Computed values

| crystal | symmetry | system | theory | remark | lowest plasmon excitation energy (polarization-averaged or polarized along the best-conducting direction) [eV] |
|---|---|---|---|---|---|
| W₂Mn₃Si | P6₃/mmc | - | r²SCAN, for the best-conducting or the mean polarisation | above a zero of ε1 at 1.02 eV that is too damped to count | 23.43 |
| Th2OsBr2 | R-3m | - | r²SCAN, for the best-conducting or the mean polarisation | above a zero of ε1 at 0.27 eV that is too damped to count | 10.91 |
| HfNbN | P4/nmm | wavelength: 555, thickness: 200 | PBEsol, for the best-conducting or the mean polarisation | above a zero of ε1 at 2.57 eV that is too damped to count | 12.49 |
| BaMg₆Zn₂ | P2/m | - | r²SCAN, for the best-conducting or the mean polarisation | - | 10.23 |
| HgPb₇ | Fm3̄m | - | r²SCAN, for the best-conducting or the mean polarisation | - | 12.35 |
| Sc₈C₃OS₄ | R3̄m | wavelength: 633, thickness: 10 | PBEsol, for the best-conducting or the mean polarisation | - | 1.18 |
| Nd₂Hg₅ | Ibam | - | r²SCAN, for the best-conducting or the mean polarisation | - | 11.38 |
| SrPtIn | Pnma | wavelength: 827, thickness: 10 | r²SCAN, for the best-conducting or the mean polarisation | above a zero of ε1 at 6.48 eV that is too damped to count | 11.47 |
| LaGaBiSb | C222₁ | - | r²SCAN+rVV10, for the best-conducting or the mean polarisation | above a zero of ε1 at 1.86 eV that is too damped to count | 13.96 |
| Rh₁₃Pt₃ | Amm2 | - | r²SCAN, for the best-conducting or the mean polarisation | - | 8.74 |
| Ti2TaC3 | P-3m1 | - | r²SCAN, for the best-conducting or the mean polarisation | above a zero of ε1 at 1.41 eV that is too damped to count | 23.26 |
| Sr₂Au₃As | Fmmm | wavelength: 1550, thickness: 10 | PBEsol, for the best-conducting or the mean polarisation | above a zero of ε1 at 0.73 eV that is too damped to count | 11.67 |
| Ho₅Pt₂Bi | I4/mcm | - | r²SCAN+rVV10, for the best-conducting or the mean polarisation | above a zero of ε1 at 2.36 eV that is too damped to count | 13.48 |
| Hf₆NiAl₂ | P6̄2m | - | r²SCAN, for the best-conducting or the mean polarisation | above a zero of ε1 at 1.72 eV that is too damped to count | 16.66 |
| NpRh₄Zn₃ | P4/mmm | - | r²SCAN, for the best-conducting or the mean polarisation | above a zero of ε1 at 0.74 eV that is too damped to count | 13.77 |
| Hf₂NbTc₃ | P4/mmm | - | r²SCAN+rVV10, for the best-conducting or the mean polarisation | above a zero of ε1 at 1.55 eV that is too damped to count | 11.92 |